First-principles data

Cu7O4(TeO4)2(SO4)2 in No. 2 / HSE / sizes of the largest moments within atomic spheres (Cu): 0.74 μB / sizes of the largest moments within atomic spheres (O): 0.32 μB
CaIr2Zn4 in I4/mmm, 193Ir Mössbauer spectrum / r²SCAN / quadrupole splitting (Ir): -4.98 mm/s / field gradient Vzz (Ir): -32.3 ×10²¹ V/m² / field gradient's asymmetry (Ir): 0.00
Ge3Sb4O12 in No. 220, 300 K / r²SCAN / median speed (heat carriers): 2.3 km/s
CrSO4·3H2O in No. 9 / r2SCAN+U / rms displacement along one axis at 298 K (Cr): 0.109 Å / rms displacement along one axis at 298 K (H): 0.182 Å / rms displacement along one axis at 298 K (S): 0.103 Å / rms displacement along one axis at 298 K (O): 0.139 Å